Computed values

r2SCAN predicts that interstitial Mg at the 90° Shockley partial in Si [Fd-3m] (Burgers vector 1/6⟨112⟩, line along ⟨110⟩, glide plane (111), core structure: glide set, with the double-period reconstruction, one defect per 15.4 Å of line) has a nearest-neighbor distance of Mg at the dislocation core, charge state +1 of 2.66 Å, a net atomic charge of Mg at the dislocation core from Löwdin population analysis, charge state +1 of 1.43 e, a Hirshfeld magnetic moment of Mg at the dislocation core in charge state +1 of 0.13 μ_B, a separation between the most favourable binding site and the centre of the dislocation core in charge state +1 of 1.8 Å and an excess Voronoi volume, in the undecorated dislocation core, of the lowest-energy site for defect charge +1 of 3.4 %.